{"compound": "Ca2Pt2SnSi", "space_group": "P21", "method": "r2SCAN meta-GGA", "magnetic moment [μB per atom]": 0.00}